| compound | symmetry | method | volume [Å³/atom] |
|---|---|---|---|
| NbTa₂Si₆ | C222 | PBEsol | 14.4 |
| Nb2AsPO10 | P-4m2 | PBE | 13.1 |
| Li₂SO | P6₃mc | PBE+D3(BJ) | 11.9 |
| Cd₃S₂Se | Imm2 | PBEsol | 25.7 |
| AlBNSb | R3m | PET-OMat-S (machine-learned potential) | 14.9 |
| ZrHfAl₄C₅ | R3m | PBEsol | 11.8 |
| IrRh | Pmmm | PBE | 14.3 |
| TiHf₃SSe₇ | Cm | MACE-MPA-0+D3(BJ) (machine-learned potential) | 22.7 |
| WNbGe₂Si₂ | C2/m | PET-MAD-S 1.6 (machine-learned potential) | 14.8 |
| Si₄C₃Sn | P3m1 | r²SCAN | 13.4 |
| Zn₄Na₄AsPSb₂ | I4mm | PBEsol | 21.5 |
| BiSbSeTe₂ | P2/m | r2SCAN+D3(BJ) | 32.2 |